Computed values

Formula	Space group	Case	Method	Remark	Result
rhombohedral ZnCd3S3Te	R3m, #160	(11-20) face, thickness t = 4.1 Å	DFT-HSE06	-	computed band gap 1.71 eV
Ga5Al3PAs7	P1	Bi substituting for As (site 6 of 7), 1 in 14	DFT-HSE06	doubtful: it includes the strain energy of another functional's geometry	energy of substitution 1.61 eV